DFT results

rev-vdW-DF2 predicts that Rh(cod)Cp adsorbed on Rh(211) precovered with 7.3 CO per nm² (1.78 nm² cell, cod: 1,5-cyclooctadiene) (remark: this method missed its lab check on clean surfaces) has a formation energy (against Rh(cod)Cp(g)) of -1.99 eV and a weakening of adsorption relative to the clean surface (positive if weaker) of 1.18 eV.

DD-RSH-CAM predicts that Ti on Ge's site in Ge4Se3S [P-1] (an ordered alloy, on the 2i site with 1 S + 2 Se neighbours at a mean 2.53 Å) (remark: this method missed its lab check on levels) has a no-phonon line energy for electron trapping by the defect in charge state +1 of 0.87 eV.

r²SCAN+rVV10//rev-vdW-DF2 predicts that solid Ru(hfac)3 (molecular crystal, space group P21/c, 4 formula units per primitive cell, hypothetical packing copied from the Cr analogue) (remark: the same calculation in rev-vdW-DF2 missed its lab check on differences between like compounds) has a ΔE_sub (static, no vibrations) of 157.9 kJ/mol and a ΔH_sub(298 K) estimated as ΔE_static − 2RT of 152.9 kJ/mol.

r²SCAN+rVV10 gives the etch step HF(g) → F (on 1 Ga) + H (on 1 O) (HF splitting its H-F bond, starting over Ga and O) on hydroxylated (010) surface of β-Ga2O3, with terminal and bridging OH at 5.8 and 5.8 nm⁻² respectively (1.37 nm² cell) (remark: charges from the smooth valence density) a QTAIM charge of the reacting Ga atom in the transition state of 1.96 e, a QTAIM charge of the reacting O atom in the transition state of -1.28 e, a QTAIM charge of the reacting F atom in the transition state of -0.84 e and a QTAIM charge of the reacting H atom in the transition state of 0.80 e.

HSE06 at r²SCAN's lattice gives the Li_Zn-Al_Zn complex in wurtzite ZnO (charge 0, Cs symmetry, local vibrational mode: the 2nd highest of 10) (remark: its lab check passed, but had no case like this) a harmonic frequency of 690 cm-1.

HSE06+D3(BJ) gives Mo on Si's site near the interface of amorphous SiO2 on monolayer MoS2 (5.3 Å into the amorphous SiO2 from interface 2, at a site bonded to 4 O) (remark: one site in one model; this method missed its lab check) a +1/0 transition energy above the valence-band top of single-layer MoS2 of 0.70 eV, a (+1/0) charge transition level relative to the monolayer MoS2 CBM, measured downward of 1.42 eV, an E(+1/0) − E_V, with E_V of amorphous SiO2 of 3.44 eV and a trap depth below the conduction band of amorphous SiO2, +1/0 transition of 4.03 eV.

DFT-r2SCAN predicts that a Zn atom (bonded to 5 O at 1.96 to 2.27 Å) in amorphous 1:1:4 indium-gallium-zinc oxide (defect-free, quenched sample 5) (remark: such values missed their lab check; a learned potential made the glass) has a ⁶⁷Zn quadrupolar coupling constant C_Q of -16.8 MHz and a quadrupole asymmetry parameter η of 0.47.

rev-vdW-DF2 gives an ordered monolayer of the thiol C10H5F17S (R-SH → RS* + ½ H2, R = 1H,1H,2H,2H-perfluorodecyl) on uncoated W2N(001) in the tetragonal β-Mo2N structure type (remark: this kind of calculation missed its lab check) a molecular areal density of lowest energy per molecule (candidates 2.18, 2.73 and 3.64) of 2.73 molecules/nm².

DFT-HSE06 gives an In vacancy near the interface of HfO2 on In-terminated InAs(001) (0.2 Å into the InAs from interface 2, the lower cation-terminated (001) face of InAs against HfO2, at a site bonded to 2 As + 3 O, Fermi level at the VBM of InAs, against tetragonal In) (remark: one site in one model; includes a wider rearrangement of the stack; the carrier is trapped on other atoms nearby; the defect moves or rebonds away from this site; not converged with the cell's size; a hybrid's energy for a metal is a doubtful reference; not checked against measurements) a defect formation energy E_f for q = 0 of 2.79 eV.

r²SCAN-D4/SMD//B3LYP-D4 gives the aqueous cleavage of the Si-O bond of Si(OH)F2-OH by HO2⁻ (keeping its O-O bond) (3 further explicit waters, etchant at 1 mol/L, associative path) (remark: this method missed its lab check; the change with temperature is unreliable) a log10 of the per-bond transition state theory rate in s⁻¹ at 80 °C in 1 M etchant of 0.6.

DFT-r2SCAN gives the Pb_In defect in ZB InAs (charge +1) an off-centre shift of lead relative to the lattice site of 0.00 Å.

r²SCAN with HSE06 band edges gives the Co_Sn defect in ordered inverse spinel Zn2SnO4 [P4_122] (remark: this method missed its lab check on levels) a zero-phonon energy for hole capture at a centre of charge -1 of 1.99 eV, a Franck–Condon relaxation energy on hole trapping by the -1 charge state of 0.57 eV, an average phonon energy ⟨ħω⟩ for hole trapping at a defect of charge -1 of 63 meV, a lower bound to the Huang-Rhys S factor for hole capture at a centre in charge state -1 of 9.1, a classical barrier height E_b for nonradiative h⁺ capture at q = -1 of 0.87 eV and a spectral width of the emission at room temperature (h⁺ capture, initial q = -1) of 0.49 eV.